Computed values

Crystal & Symmetry & System & Method & Remark & Result \\
\hline
Bi$_2$Pd$_4$Sr & P4$_2$/mnm & (0 0 1)-oriented surface, 10.9 Å thick film & optB88-vdW & - & near-Fermi-level density of states (DOS, window half-width ≈ 0.2 eV) 0.667 states/eV per atom \\
MgMn6P4 & P-6m2 & neutral P vacancy (9-fold site), 33-atom cell & PBEsol+DMFT & - & maximum long-time d-shell magnetic moment in the paramagnetic phase 2.369 μ_B; largest instantaneous d-shell moment m$_{inst}$ 2.870 μ_B \\
Bi2STeI2 & Pm & - & GLLB-SC & - & computed E$_g$ (direct) 2.633 eV \\
Mg4La2PtAg & Amm2 & (110) surface, 3.9 Å film & DFT (PBEsol) & - & work function Φ 2.95 eV \\
CsLaTe$_2$ & R3m & (11$\bar{2}$0)-oriented surface, 7.0 Å thick film & HISS & doubtful: it includes the strain energy of another functional's geometry & γ$_{surf}$ 0.46 J/m^2 \\
FeMgPtRh & F$\bar{4}$3m & point defect Ag$_{\mathrm{Rh}}$, 1 of 8 replaced & rMS-RPBEl & doubtful: it includes the strain energy of another functional's geometry & substitution energy 0.89 eV \\
CaCuGa$_2$Pt & I$\bar{4}$m2 & point defect Cu$_{\mathrm{Ga}}^{×}$, relative to the pure elements, supercell of 25 atoms & HSE06 hybrid DFT & doubtful: it includes the strain energy of another functional's geometry & E$_{form}$ 0.89 eV \\
ordered In$_{0.75}$Ga$_{0.25}$P$_{0.5}$As$_{0.5}$ & Fmm2 & point defect Sn$_{\mathrm{As}}$, 1 of 8 replaced & HSE06 hybrid DFT & - & computed ε(lowest unoccupied) − ε(highest occupied) 0.000 eV \\
AuSnBi2 & Pmmn & (100) surface, 5.9 Å film & r2SCAN+SOC & - & work function Φ 4.23 eV \\
Mg$_3$Pd$_4$Ta & P4/mmm & (1 1 0)-oriented surface, 10.3 Å thick film & HSE12s & doubtful & near-Fermi-level density of states (DOS, window half-width ≈ 0.2 eV) 0.388 states/eV per atom \\
CuIr$_8$ & I4/mmm & (1 0 0)-oriented surface, 8.1 Å thick film & HISS & - & computed bandgap energy 0.00 eV \\
ordered In$_{0.5}$Ga$_{0.5}$Cl$_3$ & - & free-standing 2D crystal & DFT (PBEsol) & - & average in-plane Young's modulus of the sheet 22.94 N/m \\
NiRhZn$_2$ & Fm$\bar{3}$m & (1 1 0)-oriented surface, 4.1 Å thick film & r2SCAN meta-GGA & - & average nearest-neighbor distance 2.513 Å; film thickness t from the outermost nuclear positions 2.484 Å; shortest interatomic distance 2.511 Å \\
BaTiO3 & Amm2 & Cd substituting for Ti, 8.33% Cd & DFT (PBEsol) & - & lattice constant a 3.999 Å; b lattice parameter 5.687 Å; c-axis lattice parameter 5.694 Å; mean dopant–neighbour distance over the 6 closest atoms 2.217 Å; volumetric strain based on volume per atom 2.084 % \\
Cd$_2$MgSeTe$_2$ & P3m1 & point defect H$_{\mathrm{i}}^{×}$, 36 atoms per supercell & r2SCAN50 & doubtful & computed max. energy gap near E$_F$ 2.216 eV \\
α-Mg$_3$N$_2$ & - & point defect Ge$_{\mathrm{Mg}}$, 1 of 24 replaced & vdW-DF-cx & doubtful: it includes the strain energy of another functional's geometry & substitution energy 3.04 eV \\